* Fe2TeO6 [P42/mnm]: r²SCAN+U B/G 2.01, speed of sound (longitudinal) 7.68 km/s, shear-wave speed c_s 4.20 km/s, Debye-averaged speed of sound 4.68 km/s, Debye temperature T_D 631 K, amorphous limit of the lattice thermal conductivity 1.8 W/mK
* ZnC4N2H4I2 [P2_1/m, #11]: r²SCAN+rVV10 B/G 2.28, speed of sound (longitudinal) 2.47 km/s, shear-wave speed c_s 1.30 km/s, Debye-averaged speed of sound 1.45 km/s, Debye temperature T_D 170 K, amorphous limit of the lattice thermal conductivity 0.44 W/mK